DFT results

bare wurtzite ZnO(10-10), etch step Cl2(g) → Cl (on 1 O and 1 Zn) + Cl (on 2 Zn), with the surface's Zn-O formed, and Zn-O parted (Cl2 breaking its Cl-Cl bond), 1.34 nm² cell | r2SCAN+rVV10 | out-of-plane dipole change per cell with the reaction products still adsorbed (relative to the surface before reaction, positive outwards) -0.06 e Å